DFT results

HISS predicts that a (001)-oriented Al₂Mo surface (Cmcm, #63) (5.5 Å film) has a theoretical E_g of 0.00 eV. Experimentally, bulk Al2Mo (phase not stated) has a band gap of 0 eV (metallic, no gap).
optPBE-vdW gives a (010)-oriented In₃PSb₂ surface (Cm, #8) (20.1 Å film) (remark: doubtful: it includes the strain energy of another functional's geometry) a surface energy per unit area of 0.50 J m⁻².
r2SCAN+D3(BJ)-ATM predicts that the (100) surface of Pt5Cu4 (I4/mmm) (8.1 Å film) has a vacuum work function of 4.95 eV.
HSEsol gives a (11-20)-oriented BiInSe₂ surface (R3m, #160) (8.4 Å film) (remark: doubtful: it includes the strain energy of another functional's geometry) a surface energy per unit area of 0.29 J m⁻².
GAM gives ZrAg₃NaSe₃S (R3m, #160) a bulk modulus K of 22 GPa.
vdW-DF-cx gives the (110) surface of In6AsSb5 (Amm2) (8.4 Å film) (remark: doubtful: it includes the strain energy of another functional's geometry) a surface energy per unit area of 0.54 J m⁻².
DFT-PBEsol predicts that a substitutional Sb impurity at the Ta site (Sb_Ta) in Ta₄Ba₃O₁₂ (Im-3m, #229) (1 in 8) has a density of electronic states g(E) within roughly 0.4 eV on either side of the Fermi level of 0.093 states/eV per atom.
mTASK predicts that In5P4Sb (Imm2) has a direction-averaged hole mass m_h (harmonic mean) of 0.298 m_e.
DFT-PBEsol gives NbTi₂Zr₄N₇ (R-3m, #166) a formation energy from the elements of -1.79 eV per atom.
rVV10 predicts that a nanosheet of PdMnTe₂ (R3m, #160) (3 layers) has a magnetic moment per atom of 0.89 μB/atom.
DFT-PBEsol predicts that a substitutional Sc impurity at the Ti site (Sc_Ti) in alpha-PbO2-type titanium dioxide (1 in 16) has a lattice parameter a of 4.552 Å, a b of 5.511 Å, a c-axis lattice parameter of 4.911 Å, an average nearest-neighbor distance at the 6-coordinate dopant site of 2.074 Å and a per-atom volume change ΔV/V_0 of 1.276 %.
GAM gives Al₃Ti₂Hf₂ (Cmmm, #65) a density of electronic states g(E) within roughly 0.4 eV on either side of the Fermi level of 0.589 states/eV per atom.
hybrid DFT (HSE06) predicts that ZnCuMo2O8 (P-1) has a theoretical E_g of 2.89 eV.
PET-MAD-S 1.6 (machine-learned potential) predicts that Y₂TeSe₂ (C2/m, #12) has a volume of 31.0 Å^3/atom.
DFT (LDA) gives LuScO2 (R-3m) a theoretical E_g of 0.00 eV.
rev-vdW-DF2 predicts that a substitutional Si impurity at the C site (Si_C) (next to 2 Ta, 1 W and 3 Zr) in WTa₂Zr₃C₆ (P1, #1) (1 in 18) has a density of electronic states g(E) within roughly 0.4 eV on either side of the Fermi level of 0.306 states/eV per atom.